Calculated properties

denningite-type MnTe₂O₅ was studied in harmonic phonons (r2SCAN+U, with PBEsol+U's Born charges), where its 1D u_rms(O) at 298 K (r2SCAN+U) equals 0.112 Å and its O phonon band center from r2SCAN+U equals 416 cm⁻¹.